{"formula": "antifluorite K2O", "xc": "r²SCAN", "static dielectric constant": 7.9, "experimental value": "static permittivity = 16 (at 450 MHz)"}